DFT (PBE) predicts that SnSi<sub>4</sub>Ge<sub>5</sub> (Imm2, No. 44) (applied [001]–[100] shear of +1.5%) (remark: doubtful: the gap is so narrow that the bands may be inverted) has a harmonic mean of the directional hole effective masses of 0.097 m₀.
DFT (r2SCAN) predicts that lead magnesium selenide (PbMgSe<sub>2</sub>) (R-3m, No. 166) (external pressure of 1 GPa) has a harmonic mean of the directional hole effective masses of 0.279 m₀.
WC gives Br2Cs4FH (#65) (remark: doubtful) a harmonic mean of the directional hole effective masses of 5.234 m₀.
r²SCAN+D3(BJ) predicts that Na2GeO3 (Cmc21) (+0.75% biaxial strain in the (001) plane) has a harmonic mean of the directional hole effective masses of 3.373 m₀.
GLLB-SC gives Hf2SrBaO6 (P4/mmm) (remark: doubtful) a harmonic mean of the directional hole effective masses of 1.498 m₀.
DFT (PBE) predicts that NaGe<sub>3</sub>P<sub>3</sub> (Pmc2<sub>1</sub>, No. 26) (remark: doubtful) has a harmonic mean of the directional hole effective masses of 0.628 m₀.
mBJ predicts that rubidium lithium tantalum oxide (RbLiTa<sub>2</sub>O<sub>6</sub>) (R3m, No. 160) has a harmonic mean of the directional hole effective masses of 1.892 m₀.
DFT (LDA) gives lutetium indium nitride (LuInN<sub>2</sub>) (P3m1, No. 156) (remark: doubtful) a harmonic mean of the directional hole effective masses of 2.181 m₀.
LAK predicts that Ti<sub>2</sub>GeSiO<sub>8</sub> (C2/m, No. 12) (in the Sn<sub>2</sub>GeSiO<sub>8</sub> lattice) has a harmonic mean of the directional hole effective masses of 1.768 m₀.
revPBE gives PbFCl-type SrFCl (+1.2% isotropic strain within the (001) plane) a harmonic mean of the directional hole effective masses of 1.579 m₀.
DFT (r2SCAN) predicts that Na<sub>2</sub>Zn<sub>2</sub>SiSe (P4mm, No. 99) (remark: doubtful) has a harmonic mean of the directional hole effective masses of 0.242 m₀.
DFT (LDA) gives Li6BiAs (P4/mmm) a harmonic mean of the directional hole effective masses of 0.255 m₀, a Hill-averaged shear modulus G<sub>H</sub> of 32.51 GPa, an E<sub>Hill</sub> of 76.46 GPa, a second-order elastic constant C<sub>11</sub> of 99.01 GPa and a second-order elastic constant C<sub>12</sub> of -10.83 GPa.